DFT results

Compound; Space group; Functional; Volume [Å³ per atom]
tetragonal O16 Sr1 V4 Y3; #115; r²SCAN; 14